Simulation summary

Formula	Symmetry	Case	Theory	Remark	Result
monoclinic zirconium oxide	-	yttrium-for-zirconium substitution adjacent to a germanium-for-zirconium substitution, charge 0, spin 1/2, about C1 symmetry, nucleus: O with 3 Zr at 2.05 to 2.17 Å, 2.74 Å from the atom with the most spin	r2SCAN on HSE06 geometries	a lower, rearranged state exists; in a test radical the isotropic part was over 25% off the all-electron value	¹⁷O Fermi contact term -4.02 MHz; uniaxial hyperfine constant b of the oxygen-17 nucleus (A∥ = a + 2b) -4.05 MHz
amorphous 2:3:1 indium-gallium-zinc oxide	-	O atom (bonded to 2 In and 2 Zn at 1.95 to 2.21 Å), pristine, quenched model 3	r2SCAN	such values missed their lab check; a learned potential made the glass; the sign means little, as η is near 1	¹⁷O QCC (C_Q) -1.91 MHz; EFG asymmetry parameter η 0.98
hafnium zirconate	Pc	vacant oxygen site adjacent to a silicon-for-hafnium substitution, O site, 2 Hf + 1 Zr neighbours at a mean 2.11 Å, net moment 0 μB at charge 0 and 1 μB at charge -1, metastable form at charge 0	HSE06	one vibration describes it poorly; such barriers missed their lab check, and real ones can be far lower	electron capture barrier Eb (classical, CCD, initial charge state q = 0) 0.00 eV; Marcus barrier for electron capture in charge state 0 0.00 eV
ferroelectric Pca2_1 Hf₀.₅Zr₀.₅O₂(001) film sandwiched between V(110) electrodes under short-circuit conditions	-	8 cation planes thick, ordered alloy, bcc V strained to fit the film, abrupt single-domain model, polarization counted from cubic fluorite, polarized from bottom to top, with one O moved from the film's outermost layer into the electrode at the bottom interface, one per 79 Å², neutral cell, planes counted from the interface that the polarization points away from	r2SCAN+rVV10	not checked against measurements	out-of-plane polar displacement of cations relative to anions in cation layer 2 0.27 angstrom; out-of-plane polar displacement of cations relative to anions in cation layer 3 0.27 angstrom; out-of-plane polar displacement of cations relative to anions in cation layer 4 0.27 angstrom; out-of-plane polar displacement of cations relative to anions in cation layer 5 0.27 angstrom; out-of-plane polar displacement of cations relative to anions in cation layer 6 0.27 angstrom; out-of-plane polar displacement of cations relative to anions in cation layer 7 0.27 angstrom
H/Ge(111) at a coverage of one H on every top-layer Ge atom	-	etch step (*Ge)SiBr3 + HF(g) + H2O(g) → *GeH + H2O(g) + SiBr3F(g) (HF breaking the last Si-Ge back bond, with H2O as the proton's relay), 1.25 nm² supercell	rev-vdW-DF2//r2SCAN+rVV10	r2SCAN+rVV10 missed its lab check on barriers; a higher saddle may lie on the way; the saddle covers only a later part of the step; the saddle covers only part of the step	reverse activation barrier with respect to the adsorbed final state 1.78 eV
ferroelectric Pca2_1 HfO₂(111) film sandwiched between Ru(0001) electrodes under short-circuit conditions	-	6 cation planes thick, hcp Ru strained to fit the film, abrupt single-domain model, polarization counted from cubic fluorite, with 1/2 O added for each outermost cation at its top interface, polarized toward the top interface	LDA on r2SCAN+rVV10 geometries	not checked against measurements	top-contact Schottky barrier for electrons minus that of the stoichiometric contact 0.42 eV
Langmuir–Hinshelwood step CH₃OH* + O* → CH₃O* + OH* on the (0001) surface of Ru precovered with 5.9 O per nm²	-	1.02 nm² surface supercell	rev-vdW-DF2	this method missed its lab check on clean surfaces' barriers	activation energy relative to the separately adsorbed reactants 0.36 eV; ETS − E(separately adsorbed products) 0.06 eV; ΔEa,app (covered − clean), with gas-phase reference states 0.29 eV
gas-phase ion-pair formation e⁻ + Si(OH)(OMe)3 → Si(OH)(OMe)2⁺ + OCH3⁻ + e⁻	-	-	CCSD(T)//ωB97X-D3(BJ)	not checked against measurements	0 K thermochemical limit for the reaction 10.11 eV